Compound, Case, Method, Shortest bond from adsorbate O to surface Ir [Å], Longest O-C bond length within the adsorbate [Å], C-H bond length within the adsorbate [Å], O-H bond length within the adsorbate [Å]
HCOOH adsorbed on Ir(111) precovered with 2.9 CH2CHCH2 per nm², 1.03 nm² cell, rev-vdW-DF2, 2.27, 1.31, 1.10, 1.04